Calculated properties

YAG (Y3Al5O12) (space group #230), Re_Y; r2SCAN; nearest-neighbor Re-O distance (charge state +4): 2.02 Å; displacement of Re from the lattice site in charge state +4: 0.01 Å; nearest-neighbor Re-O distance (charge state +3): 2.05 Å; displacement of Re from the lattice site in charge state +3: 0.00 Å; nearest-neighbor Re-O distance (charge state -1): 2.04 Å; displacement of Re from the lattice site in charge state -1: 0.82 Å
ordered Mg0.5Zn0.5O (space group #26), Re_Zn, an ordered alloy; DD-RSH-CAM; nearest-neighbor Re-O distance (charge state +1): 1.90 Å; displacement of Re from the lattice site in charge state +1: 0.43 Å; nearest-neighbor Re-O distance (charge state 0): 1.83 Å; displacement of Re from the lattice site in charge state 0: 0.44 Å; nearest-neighbor Re-O distance (charge state -1): 1.82 Å; displacement of Re from the lattice site in charge state -1: 0.49 Å
bixbyite Dy2O3, Re_Dy, on the 8a site with 6 O neighbours at a mean 2.28 Å; r2SCAN; nearest-neighbor Re-O distance (charge state +4): 1.90 Å; displacement of Re from the lattice site in charge state +4: 0.00 Å; nearest-neighbor Re-O distance (charge state +2): 2.00 Å; displacement of Re from the lattice site in charge state +2: 0.00 Å; nearest-neighbor Re-O distance (charge state -1): 2.22 Å; displacement of Re from the lattice site in charge state -1: 0.15 Å
ceria (CeO2), Re_Ce; DD-RSH-CAM (remark: this charge state isn't settled); nearest-neighbor Re-O distance (charge state +3): 1.73 Å; displacement of Re from the lattice site in charge state +3: 0.05 Å; nearest-neighbor Re-O distance (charge state +2): 1.80 Å; displacement of Re from the lattice site in charge state +2: 0.21 Å; nearest-neighbor Re-O distance (charge state +1): 1.87 Å; displacement of Re from the lattice site in charge state +1: 0.16 Å
hafnon (HfSiO4), Re_Hf; DD-RSH-CAM; nearest-neighbor Re-O distance (charge state +3): 1.91 Å; displacement of Re from the lattice site in charge state +3: 0.00 Å; nearest-neighbor Re-O distance (charge state +2): 2.00 Å; displacement of Re from the lattice site in charge state +2: 0.00 Å; nearest-neighbor Re-O distance (charge state +1): 1.99 Å; displacement of Re from the lattice site in charge state +1: 0.19 Å
ordered inverse spinel Zn2SnO4 (space group #91), Re_Zn, on the 4a site with 6 O neighbours at a mean 2.13 Å; DD-RSH-CAM; nearest-neighbor Re-O distance (charge state +2): 2.00 Å; displacement of Re from the lattice site in charge state +2: 0.08 Å; nearest-neighbor Re-O distance (charge state +1): 2.06 Å; displacement of Re from the lattice site in charge state +1: 0.10 Å
rhombohedral YOF (space group #166), Re_Y; DD-RSH-CAM; nearest-neighbor Re-O distance (charge state -2): 2.00 Å; displacement of Re from the lattice site in charge state -2: 1.14 Å; nearest-neighbor Re-O distance (charge state -3): 2.07 Å; displacement of Re from the lattice site in charge state -3: 1.21 Å; nearest-neighbor Re-O distance (charge state -4): 2.14 Å; displacement of Re from the lattice site in charge state -4: 1.31 Å